At the MACE-MPA-0 (machine-learned potential) level, BaZrGe2 [Pmn2_1, No. 31] (uniaxial strain ε = -2% along [010]) shows a strain energy of 2.179 meV per atom and a uniaxial stress σ (positive in tension) of -1.441 GPa. According to optB88-vdW, wurtzite CdSe [P6_3mc, No. 186] (uniaxial strain ε = +3% along [0001]) (remark: without LO-TO splitting) has a top zone-centre optical mode of 172 1/cm. At the revPBE+D3(BJ) level, In4SeS3 [P-6m2] (remark: doubtful: it includes the strain energy of another functional's geometry) shows a relative energy E_rel (reference: P3m1 ordering) of 0.069 meV per atom. According to DFT (PBE), SnO2 [P3_121, No. 152] (biaxial ε∥ = +1%, (10-10) plane) has a lattice parameter c of 6.448 Å, a volumetric mass density of 4.478 g/cm3, an average nearest-neighbor distance ⟨dNN⟩ of 1.969 Å, a shortest center-to-vertex distance in the O coordination polyhedron of 1.968 Å, a first-shell O bond distance (max.) of 1.977 Å and a relative change in the (10-10) interplanar spacing of -1.007 %. As measured, unstrained SnO2 (P42/mnm) has a density of 6.95 g/cm³ (298 K). According to optB86b-vdW, LaYAl2O6 [I-42m, No. 121] (biaxial ε∥ = -1%, (001) plane) has an electron effective mass m* of 0.67 m_e. According to DFT (r2SCAN), Cr2V4O13 [Fmmm, No. 69] has a largest local magnetic moment (spin contribution) of 2.300 μB. At the HSE06@PBE level, Cs2CdZnO3 [Pc, No. 7] shows a calculated VBM–CBM gap of 2.53 eV. According to LAK, ordered Si1.5Ge0.5C [P3m1, No. 156] (P = 2 GPa) has a density of states N(E) averaged over approximately EF ± 0.2 eV of 0.212 states/eV per atom.